* ordered Bi2Sn0.5Ge1.5O7 (space group R-3m): SevenNet-l3i5+D3(BJ) (machine-learned potential) (remark: doubtful: the cell and its end members may not have kept one structure) Bi2Sn2O7–Bi2Ge2O7 mixing energy (Fd-3m endmembers as reference) 1.583 meV/atom